DFT results

formula & space group & case & theory & remark & result \\
\hline
CdRuLa$_{4}$ & F-43m, #216 & structure optimized with r2SCAN & PBEsol + Boltzmann transport with a constant mean free path & the same calculation in r2SCAN missed its lab check & ordinary weak-field Hall coefficient at 295 K (negative if electron-like) -3.08 ×10⁻¹⁰ m³/C \\
Al2Ti & Cmmm & r2SCAN structure, axes a < c < b & LAK + Boltzmann transport with a constant mean free path & the same calculation in r2SCAN missed its lab check & ordinary weak-field Hall coefficient at 295 K (negative if electron-like) (field along a) -0.874 ×10⁻¹⁰ m³/C; ordinary weak-field Hall coefficient at 295 K (negative if electron-like) (field along b) -0.624 ×10⁻¹⁰ m³/C; ordinary weak-field Hall coefficient at 295 K (negative if electron-like) (field along c) 1.19 ×10⁻¹⁰ m³/C; ordinary weak-field Hall coefficient at 295 K (negative if electron-like) (averaged over directions) -0.103 ×10⁻¹⁰ m³/C \\
LaAl2Ge2 & P-3m1 & r2SCAN structure & r2SCAN + Boltzmann transport with a constant mean free path & this method missed its lab check; so anisotropic that a polycrystal's value can lie far from the mean & ordinary weak-field Hall coefficient at 295 K (negative if electron-like) (field along a) -7.57 ×10⁻¹⁰ m³/C; ordinary weak-field Hall coefficient at 295 K (negative if electron-like) (field along c) -2.02 ×10⁻¹⁰ m³/C; ordinary weak-field Hall coefficient at 295 K (negative if electron-like) (averaged over directions) -5.72 ×10⁻¹⁰ m³/C \\
LaAuSb & P63/mmc & r2SCAN structure & r2SCAN + SOC + Boltzmann transport with a constant mean free path & the same calculation in r2SCAN missed its lab check; without dispersion, so weakly bound layers or chains may lie too far apart; its Fermi surface is small, so slight doping could change this greatly & ordinary weak-field Hall coefficient at 295 K (negative if electron-like) (field along a) 266 ×10⁻¹⁰ m³/C; ordinary weak-field Hall coefficient at 295 K (negative if electron-like) (field along c) 382 ×10⁻¹⁰ m³/C; ordinary weak-field Hall coefficient at 295 K (negative if electron-like) (averaged over directions) 305 ×10⁻¹⁰ m³/C \\